Calculated properties

Sc₂S₃ [#12], -2.25% uniaxial strain along [010], other dimensions held / DFT-PBEsol (remark: doubtful) / εs 20.3
In₃GaO₆ [#36], at 12 GPa / DFT-PBEsol (remark: doubtful) / εs 14.2
Cs₄ZnAs₂ [#166] / DFT-PBEsol (remark: doubtful) / εs 9.3
Ba₂SSe [#123] / DFT (r2SCAN) / εs 13.4
Mg₂In₃GaO₈ [#166] / DFT (r2SCAN) / εs 9.5
CsK2TlF4 [Cm] / DFT-PBEsol / εs 14.3
Cd₂HfO₄ [#12] / DFT (r2SCAN) / εs 20.5
Mg₂SiO₄ [#36], -1.2% biaxial strain in the (001) plane / DFT-PBEsol / εs 13.7; vs expt.: unstrained Mg2SiO4 (forsterite, orthorhombic, Pnma): static permittivity = 6.2
K₂SCl₆ [#225] / DFT-PBEsol / εs 10.3
Ag₂Au₂SnPbO₄ [#5] / DFT-PBEsol (remark: doubtful) / εs 16.0
CdCN₂ [#166], -1.5% uniaxial strain along [11-20] / DFT (r2SCAN) / εs 11.0
ZnLi₂SiS₄ [#31] / DFT-PBEsol / εs 7.4